{"compound": "Ni", "space_group": "No. 225", "system": "step running along the [010] direction on the (100) facet, unreconstructed, one layer high, from the vicinal (401) surface with terraces 6.9 Å wide", "method": "PBEsol", "remark": "the same calculation in r2SCAN+rVV10 missed its lab check", "step formation energy per period [meV]": 402, "step formation energy per length [meV/Å]": 116.1}